DFT results

## Ga2Al4As3Sb3 (space group Pm)
r2SCAN+D3(BJ) results
θ<sub>D</sub>^el: 327.1 K